* YBS3 in C2/m: DFT-r2SCAN lowest optical phonon at the zone centre (negative if imaginary) 104.1 cm⁻¹, mean electronic relative permittivity 6.802, long-wavelength refractive index (mean over directions) 2.608
* Sc2CdIn in Fm-3m: DFT-PBEsol density of states within about 0.2 eV of the Fermi level 0.900 states/eV per atom, mean Fermi velocity 2.365 10⁵ m/s
* NaLiCdO2 in C2/m, ε_biax = +1.5% in the (001) plane: DFT-HSE06 lowest optical phonon at the zone centre (negative if imaginary) 52.50 cm⁻¹
* MgCu2SnTe4 in I-42m: PET-OMAD-S (machine-learned potential) (remark: without LO-TO splitting) highest zone-center phonon frequency 261 cm-1
* Ca2CoO3 in P-3m1, on the lattice of Ca2MnO3: DFT-r2SCAN (remark: doubtful: the run may have ended in a false, metastable or unconverged electronic or spin state) lowest optical phonon at the zone centre (negative if imaginary) 113.4 cm⁻¹
* CaMgZn2Al2 in P-3m1: DFT-r2SCAN resistivity from phonons at 300 K (in the basal plane) 14.95 μΩ cm, resistivity from phonons at 300 K (along c) 22.59 μΩ cm, electron-phonon coupling constant λ 0.417, electrons' mean free path at 300 K 10.32 nm
* ScNbO4 in C2/m, ε_biax = +1.6% in the (001) plane: MACE-MPA-0 (machine-learned potential) lowest optical phonon at the zone centre (negative if imaginary) 48.05 cm⁻¹
* Ti2NbTe2 in I4/mmm: HSE06+D3(BJ) calculated band gap 0.00 eV
* Pd3In in Pm-3m: M06-SX density of states within about 0.2 eV of the Fermi level 0.318 states/eV per atom, mean Fermi velocity 8.456 10⁵ m/s
* Cu2CdSiSe2Te2 in C2: DFT-HSE06 highest zone-centre vibration of the computed cell 400.7 cm⁻¹
* Zr3Mo3C4 in C2: AM05 formation energy -0.41 eV/atom
* CdZnGeO4 in Pmc21: DFT-r2SCAN calculated smallest direct gap 1.048 eV